Simulation summary

formula; space group; case; theory; remark; result; observed
orthorhombic Al2Fe; Fddd, No. 70; -; PBEsol; -; calculated smallest direct gap 0.734 eV; -
trigonal BiSb5Se6Te3; P3m1, No. 156; -; TM; -; calculated smallest direct gap 0.616 eV; -
SnSb2Te4; R-3m; at 3 GPa; HSE06; -; calculated smallest direct gap 0.203 eV; -
Cs2La2TeSe3; P3m1; -; PBE0; -; calculated smallest direct gap 3.562 eV; -
BaCuSF; P4/nmm; -; r2SCAN+D3(BJ); -; calculated smallest direct gap 1.869 eV; band gap = 3.2 eV (298 K, bulk sample, undoped)
monoclinic AlY4SiNO8; P21/c, No. 14; -; PBEsol; -; calculated smallest direct gap 3.943 eV; -
Mg4SSe3; Amm2; +3.6% biaxial strain in the (001) plane; PBEsol; -; calculated smallest direct gap 2.317 eV; -
orthorhombic Ge3Si2; Imma, No. 74; -; LAK; -; calculated smallest direct gap 0.991 eV; -
LuAsO4; P21/c; -; HSE06; -; calculated smallest direct gap 4.185 eV; -
triclinic C24H18N6; P-1, No. 2; at 1 GPa; PBEsol+D3; -; calculated smallest direct gap 0.215 eV; -
ScAg2InS4; P2/m; on the lattice of ScAg2BiS4; HSE06; -; "calculated smallest direct gap 0.996 eV; median energy of the optical transitions 5.481 eV"; -
monoclinic Ag2SrS2; C2/c, No. 15; -; r2SCAN; -; calculated smallest direct gap 1.266 eV; -
rhombohedral In3ScS6; R-3, No. 148; +1% biaxial strain in the (10-10) plane; M06; -; calculated smallest direct gap 2.499 eV; -
triclinic C3H6N8; P-1, No. 2; -; HSE06+D3(BJ); -; calculated smallest direct gap 5.274 eV; -
CBrAs; R3m; -1.5% biaxial strain in the (0001) plane, other dimensions held; r2SCANh; -; calculated smallest direct gap 3.967 eV; -
rhombohedral Al3Ga4PAs6; R3m, No. 160; on the lattice of In4Al3PAs6; LDA; doubtful: the gap is so narrow that the bands may be crossed or inverted; calculated smallest direct gap 0.033 eV; -